{"compound": "YScZn2", "space_group": "P4/mmm", "method": "r²SCAN", "Im ε_inter at ħω = 3 eV": 11, "Im ε_inter at ħω = 5 eV": 5.6}
{"compound": "LaYRu4P4", "space_group": "P4/mmm", "method": "r²SCAN", "spectral reflectance R(λ) at 450 nm [%]": 44, "spectral reflectance R(λ) at 550 nm [%]": 44, "spectral reflectance R(λ) at 633 nm [%]": 41, "spectral reflectance R(λ) at 650 nm [%]": 42}